Simulation summary

We ran PBEsol on a neutral Rh vacancy in Mg4RhPd2Ag (R-3m) (32-atom cell, from the pure elements) and found that its formation energy is 0.82 eV. When monoclinic FeNbSe₂ (P2₁/c) is calculated with r2SCAN+D3(BJ), the computed band gap is 0.00 eV.